Computed values

interstitial germanium close to the interface of a HfO2/SiO2 bilayer on (001)-oriented Si0.75Ge0.25 biaxially strained to the Si lattice constant, 2.3 Å into the amorphous SiO2 from interface 4, the lower (001) face of Si0.75Ge0.25 against SiO2, bonded to 3 O at charge +2, bonded to 1 H + 1 O + 1 Si at charge 0; HSE06 (remark: one site in one model; one charge is only metastable; this method missed its lab check; includes rebonding); vertical level above valence band of Si0.75Ge0.25 (charge +2 to +1) 0.99 eV; relaxation energy after the vertical transition (charge +2 to +1) 1.08 eV; mass-weighted displacement ΔQ between the charge states (+2/+1) 9.5 amu^½ Å
V_Ge near the SiO2/Si0.75Ge0.25(110) interface with Si0.75Ge0.25 coherently strained to Si, 2.9 Å into the Si0.75Ge0.25 from interface 1, at a site bonded to 1 Ge + 3 Si; HSE06 (remark: one site in one model; one charge is only metastable; a nearby site is lower; a lower state of another sort isn't counted; not converged with the cell's size; this method missed its lab check); vertical level above valence band of Si0.75Ge0.25 (charge +1 to 0) -0.10 eV; relaxation energy after the vertical transition (charge +1 to 0) 0.14 eV; mass-weighted displacement ΔQ between the charge states (+1/0) 4.1 amu^½ Å